| Crystal | Space group | Case | Method | Remark | Result |
|---|---|---|---|---|---|
| NbSe2I2 | - | neutral Nb vacancy in a sheet, 30-atom cell | DFT (PBEsol) | doubtful | total magnetization of the cell 0.475 μ_B; max. atomic spin moment m_s 0.042 μ_B |
| chalcopyrite CuAlS2 | I-42d | V substituting for Cu, 1 in 10 | r2SCAN meta-GGA | - | total magnetization of the cell 4 μ_B; max. atomic spin moment m_s 2.779 μ_B |
| Ruddlesden-Popper Ba2O4Zr | I4/mmm, #139 | P-for-O substitution (next to 2 Zr), substitution level 1/20 | DFT (PBEsol) | - | total magnetization of the cell 1 μ_B; max. atomic spin moment m_s 0.407 μ_B |
| CsNaHgS2 | C2/m | neutral H interstitial, 30-atom cell | r2SCAN meta-GGA | - | total magnetization of the cell 1 μ_B; max. atomic spin moment m_s 0.267 μ_B |
| AgAlS2 | P3m1 | Bi substituting for S (4-fold site), 5.56% Bi | r2SCAN meta-GGA | doubtful: the moment doesn't fit the electron count, so bands are partly filled on this k-mesh | total magnetization of the cell 0.778 μ_B; max. atomic spin moment m_s 0.171 μ_B |
| Ba2LaO6Ru | R-3, #148 | Zn-for-Ru substitution, substitution level 1/4 | DFT (PBEsol) | not the ground state; doubtful | total magnetization of the cell 8.074 μ_B |
| HS2Sb | P-1, #2 | neutral Sb on the S site (next to 1 H), 32-site supercell | TASK | doubtful | total magnetization of the cell 1 μ_B |
| K2SeSnTe | P-1, #2 | P-for-Se substitution, substitution level 1/6 | r2SCAN meta-GGA | doubtful: the moment doesn't fit the electron count, so bands are partly filled on this k-mesh | total magnetization of the cell 0.739 μ_B; max. atomic spin moment m_s 0.066 μ_B |
| HfMg2O6Sn | R3, #146 | neutral Sn vacancy, 40-site supercell | optB88-vdW | - | total magnetization of the cell 4 μ_B; max. atomic spin moment m_s 0.570 μ_B |
| Ca2HfO4 | Pbam, #55 | Bi-for-Hf substitution, substitution level 1/4 | rev-vdW-DF2 | doubtful | total magnetization of the cell 0.497 μ_B; max. atomic spin moment m_s 0.085 μ_B |
| Mg3O4Zn | C2/c, #15 | Cu-for-Zn substitution, substitution level 1/4 | PBEsol+U+D3(BJ) | - | total magnetization of the cell 1 μ_B; max. atomic spin moment m_s 0.715 μ_B |
| Br3NiRb | P6_3/mmc, #194 | neutral interstitial F atom, 30-site supercell | SCAN+rVV10 | not the ground state | total magnetization of the cell 11 μ_B; max. atomic spin moment m_s 1.542 μ_B |
| Cd2MgS6Zn3 | P3m1, #156 | As-for-S substitution (site 3 of 6), substitution level 1/24 | DFT (PBEsol) | doubtful: the moment doesn't fit the electron count, so bands are partly filled on this k-mesh | total magnetization of the cell 0.556 μ_B; max. atomic spin moment m_s 0.160 μ_B |
| HP3-S2Si | - | Ni-for-Si substitution, substitution level 1/8 | r2SCAN+SOC | - | total magnetization of the cell 1.998 μ_B; max. atomic spin moment m_s 0.964 μ_B; maximum absolute site-resolved orbital moment m_orb 0.034 μ_B |
| KTcCl3 | Cc | neutral Tc interstitial, 40-atom cell | r2SCAN meta-GGA | - | total magnetization of the cell 1 μ_B; max. atomic spin moment m_s 0.821 μ_B |
| Co3La2NiSi4 | C222, #21 | Zn-for-Co substitution (site 1 of 3), substitution level 1/9 | r2SCAN meta-GGA | doubtful | total magnetization of the cell 9.368 μ_B |
| La3O9Sc2Y | Cm, #8 | F-for-O substitution (site 3 of 9), substitution level 1/27 | r2SCAN meta-GGA | - | total magnetization of the cell 1 μ_B; max. atomic spin moment m_s 0.057 μ_B |
| MgBeSe2 | I-42d | As substituting for Se, 1 in 16 | PBEsol+SOC | - | total magnetization of the cell 0.992 μ_B; max. atomic spin moment m_s 0.284 μ_B; maximum absolute site-resolved orbital moment m_orb 0.025 μ_B |
| BaMnO8S2 | P321, #150 | neutral O self-interstitial, 36-site supercell | BEEF-vdW | - | total magnetization of the cell 15 μ_B; max. atomic spin moment m_s 4.560 μ_B |
| HfO4V | C2/m, #12 | Al-for-vanadium substitution, substitution level 1/6 | DFT (PBEsol) | - | total magnetization of the cell 4 μ_B; max. atomic spin moment m_s 0.650 μ_B |
| Ag2SiTe4Zn | I-4, #82 | I-for-Te substitution, substitution level 1/20 | AM05 | doubtful: the moment doesn't fit the electron count, so bands are partly filled on this k-mesh | total magnetization of the cell 0.750 μ_B; max. atomic spin moment m_s 0.145 μ_B |
| LaPS | Pnma | Si substituting for P, 12.5% Si | DFT-LDA | doubtful | total magnetization of the cell 0.250 μ_B; max. atomic spin moment m_s 0.032 μ_B |
| CaI3Tl | - | Cd-for-Tl substitution in a sheet, substitution level 1/6 | DFT (PBEsol) | - | total magnetization of the cell 1 μ_B; max. atomic spin moment m_s 0.393 μ_B |
| LiNbO2 | P63/mmc | Ce substituting for Nb, 1 in 8 | TASK | doubtful: the moment doesn't fit the electron count, so bands are partly filled on this k-mesh | total magnetization of the cell 0.875 μ_B; max. atomic spin moment m_s 0.172 μ_B |